r²SCAN+rVV10 run on C12H10BrNO (P-1, no. 2) finished: n(C 2p) per atom summed over filled states = 2.8, VBM-referenced center of mass of the occupied C 2p partial DOS = -4.74 eV, n(H 1s) per atom summed over filled states = 0.7, VBM-referenced center of mass of the occupied H 1s partial DOS = -5.45 eV, n(O 2p) per atom summed over filled states = 4.6, VBM-referenced center of mass of the occupied O 2p partial DOS = -2.99 eV
DFT (r2SCAN) run on Au9Pd2Mn (P4/mmm, no. 123) finished: n(Mn 3d) per atom summed over filled states = 5.4, occupied Mn 3d band center relative to the Fermi level = -3.74 eV, n(Pd 4d) per atom summed over filled states = 9.5, occupied Pd 4d band center relative to the Fermi level = -2.05 eV, n(Au 5d) per atom summed over filled states = 9.7, occupied Au 5d band center relative to the Fermi level = -4.36 eV
DFT (r2SCAN) run on GaZn4Au3Sr2 (P-4m2, no. 115) finished: n(Ga 4p) per atom summed over filled states = 3.2, occupied Ga 4p band center relative to the Fermi level = -2.58 eV
DFT (r2SCAN) run on InPt3Mg2 (Cmmm, no. 65) finished: n(Pt 5d) per atom summed over filled states = 9.2, occupied Pt 5d band center relative to the Fermi level = -3.53 eV, n(In 5s) per atom summed over filled states = 1.3, occupied In 5s band center relative to the Fermi level = -6.83 eV, n(In 5p) per atom summed over filled states = 2.5, occupied In 5p band center relative to the Fermi level = -4.33 eV
DFT (r2SCAN) run on Ga5Ru6Nb (Cmmm, no. 65) finished: n(Ga 4p) per atom summed over filled states = 2.1, occupied Ga 4p band center relative to the Fermi level = -3.80 eV
r²SCAN+rVV10 run on C6H7BrClN (Pca2_1, no. 29) finished: n(Br 4p) per atom summed over filled states = 5.7, VBM-referenced center of mass of the occupied Br 4p partial DOS = -0.46 eV, n(Cl 3p) per atom summed over filled states = 5.1, VBM-referenced center of mass of the occupied Cl 3p partial DOS = -2.85 eV
DFT (r2SCAN) run on Pt5SiBi (P4/mmm, no. 123) finished: n(Bi 6p) per atom summed over filled states = 2.9, occupied Bi 6p band center relative to the Fermi level = -5.29 eV
DFT (r2SCAN) run on Ba2Rh4Sn3Bi (P-4m2) finished: n(Ba 5p) per atom summed over filled states = 6.0, occupied Ba 5p band center relative to the Fermi level = -13.38 eV, n(Rh 4d) per atom summed over filled states = 8.6, occupied Rh 4d band center relative to the Fermi level = -2.17 eV, n(Sn 5s) per atom summed over filled states = 1.5, occupied Sn 5s band center relative to the Fermi level = -7.64 eV